First-principles data

Compound & Space group & Case & Functional & Remark & Vacuum work function [eV] \\
\hline
(110) As4BiLa5 surface & I4/mmm & 9.3 Å film & GGA-PBEsol & - & 3.7 \\
Pt2NiCu3 & I41/amd & (001) surface, 5.5 Å film & r2SCAN+rVV10 & doubtful: the cells may be in different spin or electronic states, so their differences needn't come from the stated change & 5.2 \\
(001) BaNiSi surface & Cmce & 7.5 Å film & r²SCAN & - & 3.9 \\
(11-20) AuSb surface & R-3m & 8.2 Å film & r²SCAN & - & 4.5 \\
Pd2ScY & - & film, in (110) orientation,, about 7 Å thick, with Pt for the outermost Pd & WC & - & 3.1 \\
HfPtSi & P21/m & (010) surface, 7.8 Å film & HSE06 & - & 4.6 \\
LaTiSb2 & P4/nmm & (100) surface, 12.7 Å film & GGA-PBEsol & - & 3.7 \\
Ta2NbWC4 & R3m & (11-20) surface, 7.8 Å film & GGA-PBEsol & - & 4.2 \\
(10-10) Sc6SiSn2 surface & P-62m & 13.3 Å film & r²SCAN & - & 3.6 \\
La2Cu2O5 & Pbam & (100) surface, 5.4 Å film & vdW-DF3-opt1 & - & 3.9 \\
HfSiTa & - & film, in (001) orientation,, about 7 Å thick (on the ordered crystal's own axes) & TM & - & 3.3 \\
Rh3Ta & - & film, in (0001) orientation,, about 11 Å thick, with Ni for the outermost Rh & r²SCAN & - & 4.9 \\
(010) Al2Ca3Ge4 surface & C2/m & 4.1 Å film & HSE06 & - & 3.6 \\
Sc6RuGa2 & P-62m & (10-10) surface, 13.2 Å film & r2SCAN+SOC & - & 3.3 \\
(10-10) Cu2MgSc surface & P63/mmc & 7.6 Å film & MS-B86bl & - & 3.6 \\
(010) Al3CoCuRh surface & Amm2 & 6.2 Å film & r²SCAN & - & 4.8 \\
BaCoSi2 & - & (100) film, about 10 Å thick (on the ordered crystal's own axes) & AM05 & - & 2.6 \\
(100) Mg5Sc3 surface & I4/mmm & 5.0 Å film & GGA-PBEsol & - & 3.5 \\
TiTaMn & I4mm & (100) surface, 10.6 Å film & BEEF-vdW & - & 3.9 \\
Pd4Au4Ag & I4/mmm & (100) surface, 4.2 Å film & HSE06 & - & 5.1 \\
Hf2TiN2 & C2/m & (001) surface, 22.5 Å film & GGA-PBEsol & - & 3.2 \\
(10-10) SiSn2Sr6 surface & P-62m & 14.9 Å film & HISS & - & 2.3 \\
BaNi2Si & - & film, in (100) orientation,, about 10 Å thick, with Sr for the outermost Ba & optPBE-vdW & - & 3.4 \\
(100) Rh3Sn surface & I4/mmm & 5.9 Å film & SCAN+rVV10 & - & 4.8 \\
Mg2RuSn & P63/mmc & (11-20) surface, 9.1 Å film & MS-B86bl & - & 4.0 \\
(010) BCo2Fe surface & Pnma & 16.3 Å film & GGA-PBEsol & - & 4.3 \\
MgW4Ir5 & P4/mmm & (110) surface, 3.9 Å film & vdW-DF2 & - & 4.2 \\
(10-11) Ir3PtRh3 surface & R-3 & 11.2 Å film & HSE06 & - & 4.9 \\
Ag2In & - & film, in (101) orientation,, about 8 Å thick ({610} on the underlying cubic axes) & BEEF-vdW & - & 4.4 \\
(010) Co2NiSi2Ti surface & P21/m & 5.4 Å film & HSE06 & - & 4.6 \\
GeS3Sc4 & - & film, in (100) orientation,, about 8 Å thick, with In for the outermost Sc & r²SCAN & - & 3.8 \\
(100) Ag3La4Sn surface & I4/mmm & 13.5 Å film & LDA & - & 3.4 \\